Simulation summary

PET-MAD-S 1.6 (machine-learned potential) gives SrAg2Al2 (P4/nmm, no. 129) a lowest optical phonon at the zone centre (negative if imaginary) of 63.21 cm⁻¹. SevenNet-0 (machine-learned potential) predicts that CaBePH (P3m1, no. 156) has a lowest optical phonon at the zone centre (negative if imaginary) of 182.7 cm⁻¹. DFT-PBEsol gives K2LiP (Cmcm, no. 63) a lowest optical phonon at the zone centre (negative if imaginary) of 75.41 cm⁻¹. PET-OMat-S (machine-learned potential) predicts that Pb2SnSeTe2 (Immm) has a lowest optical phonon at the zone centre (negative if imaginary) of -74.43 cm⁻¹.